First-principles data

r²SCAN+SOC predicts that a P substitutional on C (site 2 of 6) in trigonal HfNb7C6Si2 in #156 (16.7% P substitution) has a N(E) within ~0.4 eV of E_F of 0.403 states/eV per atom.
SCAN predicts that HfZrTi6Ge4 in Amm2 (remark: doubtful: it includes the strain energy of another functional's geometry) has a ZrTi3Ge2–HfTi3Ge2 mixing energy (I4mm endmembers as reference) of 0.443 meV atom⁻¹.
GGA-PBEsol predicts that a (110) slab of orthorhombic Cr4N in #43 (film thickness 9.4 Å) has an E_vac − E_F of 3.97 eV.
r²SCAN gives a thin film exposing the (100) face of Y4Ru3Ni (~7 Å thick ({110} of the parent cubic lattice)) an E_vac − E_F of 3.80 eV.
r²SCAN+rVV10 gives monoclinic Mn2CoS5O in #8 a mean nearest-neighbour (NN) distance of oxygen for a coordination number of 3 of 1.956 Å and a mean nearest-neighbour (NN) distance of sulfur for a coordination number of 3 of 2.296 Å.
GGA-PBEsol predicts that a neutral vacancy on the In sublattice (12-fold site) in tetragonal CaPt2In7 in #139 (30-atom cell, chemical potentials of the pure elements) has a formation energy E_f of 1.29 eV.
GGA-PBEsol predicts that a thin film exposing the (100) face of ScTe4 (~13 Å thick) has an ionization potential (IP) of 5.05 eV.
rMS-RPBEl gives a 2D sheet of HfTaNb2S8 a N(E) within ~0.4 eV of E_F of 0.367 states/eV per atom.